crystal & symmetry & system & method & remark & result \\
\hline
orthorhombic Nb$_{8}$C$_{3}$N$_{5}$ & Pmmm, orthorhombic & +1% isotropic strain within the (001) plane & PET-MAD-S 1.6 (machine-learned potential) & - & strain energy 2.825 meV per atom; average in-plane normal stress (+ tensile, − compressive) 3.965 GPa \\
tetragonal Mg$_{2}$SnSiN$_{4}$ & I-4, tetragonal & +4.5% isotropic strain within the (001) plane & GGA-PBEsol & - & strain energy 18.33 meV per atom; average in-plane normal stress (+ tensile, − compressive) 5.114 GPa \\
trigonal InGaP$_{2}$ & P3m1, trigonal & +1.2% isotropic strain within the (0001) plane & PET-MAD-S 1.6 (machine-learned potential) & - & strain energy 3.211 meV per atom; average in-plane normal stress (+ tensile, − compressive) 1.833 GPa \\
tetragonal sodium lanthanum titanate (NaLaTi$_{2}$O$_{6}$) & I-42m, tetragonal & sheared by +1.5% between the [110] and [001] axes & SevenNet-0 (machine-learned potential) & - & strain energy -1.919 meV per atom; shear stress τ 1.015 GPa \\
orthorhombic Ga$_{2}$Al$_{3}$P$_{2}$As$_{3}$ & Imm2, orthorhombic & -2% isotropic strain within the (100) plane & GFN1-xTB (tight binding) & - & strain energy 7.263 meV per atom; average in-plane normal stress (+ tensile, − compressive) -2.657 GPa \\
rhombohedral In$_{4}$Ga$_{3}$PAs$_{6}$ & R3m, rhombohedral & -1% strain applied along the [0001] axis & GGA-PBEsol & - & strain energy 0.841 meV per atom; uniaxial stress (tension positive) -1.043 GPa \\
rhombohedral Ga$_{3}$AlAs$_{2}$Sb$_{2}$ & R3m, rhombohedral & +1.5% isotropic strain within the (0001) plane & MACE-MPA-0 (machine-learned potential) & - & strain energy 4.060 meV per atom; average in-plane normal stress (+ tensile, − compressive) 1.575 GPa \\
monoclinic In$_{3}$Sb$_{3}$SeTe$_{8}$ & Cm, monoclinic & -1.6% isotropic strain within the (001) plane & PET-OMat-S+D3(BJ) (machine-learned potential) & - & strain energy 2.698 meV per atom; average in-plane normal stress (+ tensile, − compressive) -0.936 GPa \\
trigonal GaAlAs$_{2}$ & P3m1, trigonal & +4.5% isotropic strain within the (0001) plane & GGA-PBE & - & strain energy 40.99 meV per atom; average in-plane normal stress (+ tensile, − compressive) 5.682 GPa \\
hexagonal Ni$_{6}$BSi$_{2}$ & P-62m, hexagonal & +0.8% strain applied along the [0001] axis & PET-MAD-S 1.6 (machine-learned potential) & - & strain energy 0.130 meV per atom; uniaxial stress (tension positive) 0.495 GPa \\
Cu2AlGaO4 & P-3m1 & -3% biaxial strain in the (0001) plane, other dimensions held & TPSS & - & strain energy 24.05 meV per atom; average in-plane normal stress (+ tensile, − compressive) -11.96 GPa \\
tetragonal niobium(IV) oxide (NbO$_{2}$) & I4$_{1}$/amd, tetragonal & -1% strain applied along the [110] axis & PET-MAD-S 1.6 (machine-learned potential) & - & strain energy 0.810 meV per atom; uniaxial stress (tension positive) -2.191 GPa \\
Cd8Se3Te5 & Pm & -1.2% uniaxial strain along [010] & MACE-MPA-0+D3(BJ) (machine-learned potential) & - & strain energy 0.504 meV per atom; uniaxial stress (tension positive) -0.411 GPa \\
orthorhombic Au$_{4}$In$_{7}$Bi & Amm2, orthorhombic & +2.4% isotropic strain within the (100) plane & PET-OMat-S (machine-learned potential) & - & strain energy 4.818 meV per atom; average in-plane normal stress (+ tensile, − compressive) 1.199 GPa \\
trigonal Sc$_{2}$Ge$_{2}$Te$_{5}$ & P-3m1, trigonal & +1.2% strain applied along the [11-20] axis & rev-vdW-DF2 & - & strain energy 0.794 meV per atom; uniaxial stress (tension positive) 0.772 GPa \\
hafnium silicon telluride (HfSiTe) & - & sheet, biaxially strained in plane by +1% & optB88-vdW & - & strain energy 2.600 meV per atom; avg. in-plane σ$_{2D}$ (tension > 0) 1.906 N/m \\
rhombohedral dibismuth tritelluride (Bi$_{2}$Te$_{3}$) & R-3m, rhombohedral & -0.5% isotropic strain within the (0001) plane & PBE+D3(BJ) & - & strain energy 0.423 meV per atom; average in-plane normal stress (+ tensile, − compressive) -0.365 GPa \\
trigonal Fe$_{3}$Co$_{2}$Pt & P-3m1, trigonal & sheared by +1.12% between the [11-20] and [0001] axes & EAM (force field) & - & strain energy 0.312 meV per atom; shear stress τ 0.774 GPa \\
Zn2GeSiN4 & Pc & +0.5% biaxial strain in the (100) plane & PET-OMat-S (machine-learned potential) & - & strain energy 0.721 meV per atom; average in-plane normal stress (+ tensile, − compressive) 2.008 GPa \\
W$_{2}$MoS$_{6}$ & - & sheet, +4.8% uniaxial strain along the shortest lattice vector, other dimensions fixed & Stillinger-Weber (force field) & - & strain energy 22.53 meV per atom; 2D uniaxial stress σ (positive in tension) 5.088 N/m \\
tetragonal barium titanium oxide & - & -0.5% isotropic strain within the (001) plane & PBEsol+U & - & strain energy 0.701 meV per atom; average in-plane normal stress (+ tensile, − compressive) -1.559 GPa \\
tetragonal OsTcO$_{6}$ & P4/mmm, tetragonal & uniaxial strain ∥ [001]: +1.5%, transverse dimensions constant & PET-OMAD-S (machine-learned potential) & - & strain energy 4.916 meV per atom; uniaxial stress (tension positive) 7.950 GPa \\
orthorhombic Ag$_{3}$Cu$_{2}$NiSn$_{2}$ & Pmm2, orthorhombic & -1.5% isotropic strain within the (010) plane & DFT-LDA & doubtful & strain energy 3.753 meV per atom \\
orthorhombic FeCoB & Ima2, orthorhombic & +1.5% isotropic strain within the (001) plane & PET-OMat-S (machine-learned potential) & - & strain energy 5.206 meV per atom; average in-plane normal stress (+ tensile, − compressive) 6.082 GPa \\
cubic indium monophosphide & F-43m, cubic & sheared by +3.6% between the [110] and [001] axes & GGA-PBEsol & - & strain energy 4.447 meV per atom; shear stress τ 1.559 GPa \\
WSSe & - & sheet, +1.2% biaxial strain in its plane & GGA-PBEsol & - & strain energy 4.210 meV per atom; avg. in-plane σ$_{2D}$ (tension > 0) 1.930 N/m \\
MnCoNi2 & Pmmm & -1% uniaxial strain along [001] & CHGNet 0.3.0 (machine-learned potential) & - & strain energy 0.511 meV per atom; uniaxial stress (tension positive) -1.317 GPa \\
orthorhombic LaScAl$_{2}$O$_{6}$ & Imm2, orthorhombic & +1.5% isotropic strain within the (010) plane & GGA-PBEsol & - & strain energy 5.092 meV per atom; average in-plane normal stress (+ tensile, − compressive) 5.507 GPa \\
rhombohedral GaAlP$_{2}$ & R3m, rhombohedral & -2.25% isotropic strain within the (11-20) plane & PET-MAD-S 1.6 (machine-learned potential) & - & strain energy 11.15 meV per atom; average in-plane normal stress (+ tensile, − compressive) -4.054 GPa \\
tetragonal strontium metaniobate (SrNb$_{2}$O$_{6}$) & P4/mmm, tetragonal & (001)-plane biaxial strain: +2.25%, cell clamped out of plane & PET-OMat-S (machine-learned potential) & - & strain energy 18.27 meV per atom; average in-plane normal stress (+ tensile, − compressive) 8.578 GPa \\
2H-copper(I) aluminate & P6$_{3}$/mmc, hexagonal & -1.2% isotropic strain within the (0001) plane & GGA-PBEsol & - & strain energy 3.470 meV per atom; average in-plane normal stress (+ tensile, − compressive) -4.408 GPa \\
ZnSnO3 & C2/m & +3% uniaxial strain along [001] & GGA-PBE & - & strain energy 3.659 meV per atom; uniaxial stress (tension positive) 3.304 GPa \\